Simulation summary

- α-quartz silicon(IV) oxide in P3_221, O-site Se, M_tot = 1 μ_B at q = -1, M_tot = 0 μ_B at q = -2, metastable state at q = -2: DD-r2SCAN (remark: one charge is never the lowest (negative U); it has rearranged away from the named sites; such values missed their lab check) Franck–Condon energy EFC in final charge state -1, from the ground-state geometry of initial charge state -2 3.29 eV, Franck–Condon energy EFC in final charge state -2, from the ground-state geometry of initial charge state -1 1.90 eV
- B-Nb2O5 in C2/c, Sb on Nb's site: HSE06 (remark: this charge state isn't settled) minimum Sb–O interatomic distance in charge state +2 1.88 Å, Sb dopant offset from the lattice site at q = +2 0.18 Å, minimum Sb–O interatomic distance in charge state +1 1.94 Å, Sb dopant offset from the lattice site at q = +1 0.23 Å, minimum Sb–O interatomic distance in charge state 0 1.91 Å, Sb dopant offset from the lattice site at q = 0 0.14 Å
- 0.5 ML O(3-fold hollow)/Mo(110)-(2×1), C atom (bonded to 3 H and C) of intact adsorbed butanal, surface coverage 0.89 nm⁻²: r2SCAN on r2SCAN+rVV10 geometries ground-state q_Bader(C) -0.02 e
- single O atom inserted into amorphous Ru37Ta37N26, in one cell, at the highest saddle of the easiest endless path, with nearby atoms Ta 1.97, Ta 1.97, Ru 2.18 Å away, without zero-point energy: PBEsol on rescaled r2SCAN geometries (remark: not checked against measurements; an unconverged hop may be higher; for H in metallic glasses such barriers are mostly above the measured ones; a learned potential made the glass) permeation activation energy EP per atom relative to O2 gas in its triplet state -0.97 eV, Ea,diff 2.03 eV
- CH2NH* → CH2N* + H* on W(110): rev-vdW-DF2 (remark: not checked against measurements) reaction energy E_rxn, non-interacting separate adsorbates -0.61 eV
- F⁻-induced scission of the Si-Cl bond of the halogen-etched Si model cluster Si(SiH3)3-Cl in water, 1 further explicit water, etchant at 1 mol/L, associative path: PBE0-D3(BJ)/SMD//B3LYP-D4 (remark: this method missed its lab check; the change with temperature is unreliable; rough, as its top isn't a saddle; with so few waters the separated reactants lie too high, so the etchant seems too reactive) decadic logarithm of the Eyring–Polanyi rate per bond in s⁻¹ at 80 °C with etchant at 1 mol dm⁻³ 7.1
- CoSi in P213, interstitial F, under 1 bar each of HF and H2, if no compound forms: r2SCAN+rVV10 on rescaled r2SCAN geometries (remark: not checked against measurements) log10 of the fluorine solubility (atoms per host atom) at 100 °C -80.3, log10 of the fluorine solubility (atoms per host atom) at 400 °C -46.6, log10 of the fluorine solubility (atoms per host atom) at 800 °C -30.9
- Si adatom on Si-terminated A15 Mo3Si(210), unreconstructed surface, lowest-energy termination: PBEsol (remark: not checked against measurements; this ideal face wouldn't be stable in equilibrium) effective formation energy with chemical potentials set by the stoichiometric bulk crystal at 300 °C -1.25 eV
- bare α-Al2O3(0001), F atom (bonded to C; F-C 1.33 Å; one of 3 alike) of intact adsorbed hexafluorobutadiene, coverage 0.73 per nm²: HSE06 ΔSCF on r2SCAN+rVV10 geometries (remark: not checked against measurements) ΔBE(F 1s) vs. F bonded to C at 1.31 Å in C4F6(g) -2.57 eV
- zinc-blende indium monophosphide, In-site Si adjacent to an In vacancy, charge -2, Cs symmetry, local vibrational mode: the highest of 6 found about its light atoms, mainly a stretch of P-Si: HSE06 at r2SCAN's lattice (remark: further local modes may be missing) harmonic frequency calculated in the 64-atom host supercell with one k-point 454 cm^-1
- organosilicate glass (SiCOH) with one methyl group to three Si (modelled as Si30C10O55H30), reaction Si-O + NH3 → Si-NH2 + H-O of one molecule with one Si-O bond, at one 1.63 Å bond picked for a low transition state, with the attacked Si bonded to 4 O, and the leaving O to 2 Si at an angle of 126° to the bond, at the transition state: r2SCAN+rVV10 (remark: the glass is a bond-switching model) atoms-in-molecules (AIM) charge on the Si undergoing attack 3.22 e, net Bader charge on the departing O -1.54 e, QTAIM charge of the molecule's N atom -1.52 e, QTAIM charge of the transferred H atom 0.58 e
- NH2N on Cu(111): rev-vdW-DF2 shortest N–Cu bond length between adsorbate and surface 1.92 Å, d_N–N of the adsorbed species 1.34 Å, N-H bond length of the adsorbed species 1.02 Å
- reaction of adsorbed cyclo[C(CHCH)CCHCHCH] with adsorbed O to adsorbed cyclo[C(CCH)CCHCHCH] and OH on Ir(211): RPBE//rev-vdW-DF2 energy barrier measured from the isolated adsorbed reactants 1.72 eV
- TiN(100) (clean surface), reaction TiCl4 → TiCl3* + Cl* at a full inhibitor layer of acetylacetone (enol) (bound by Hacac → C5H7O2* + ½ H2; 3.4 per nm²), less one molecule per cell,, simulation cell cross-section 1.78 nm²: optB88-vdW//r2SCAN+rVV10 (remark: not checked against measurements; from a constrained structure, not a true saddle; the top may be a constrained point on the way into the layer) ΔE‡ relative to the separated reactants -0.84 eV, ΔETS, inhibited minus uninhibited surface, each at its best site 1.97 eV
- beta-Si3N4 in P63/m, Si on N's site next to a vacancy of N, charge +2, C1 symmetry: RPBE at r2SCAN's lattice Si–N bond length at the defect 1.936 Å
- C atom adsorbed on Ru(0001) at an O precoverage of 3.9 nm⁻², cell cross-section 1.02 nm^2: r2SCAN+rVV10//rev-vdW-DF2 (remark: the same calculation in rev-vdW-DF2 missed its lab check on clean surfaces) ΔEf [CH4(g)/H2(g) reference] 1.97 eV, E_ads − E_ads(clean surface), positive if weaker 0.84 eV